Task: estimate the a mean-field microkinetic model on r²SCAN+rVV10//rev-vdW-DF2 (worse than guessing on published processes) result for thermal ALD of PtSi on Si-terminated PtSi(011) (axes b < a < c) from Pt(CH2CHCH2)2, then SiH3CH3 (doses: 10 Pa for 2 s then 100 Pa for 10 s, with 5 s purges) (remark: this model missed its lab check; growth from the precursor alone may be false; the model has no sink for the precursor's carbon, so any that stays limits growth; saturation is unsure, as dense layers rebuild the surface; no growth of PtSi; that may be false, as this functional puts deposition too far uphill).
Answer: net areal density of Pt atoms added per cycle at 100 °C 0.00 atoms/nm² and net areal density of Si atoms added per cycle at 100 °C 0.00 atoms/nm²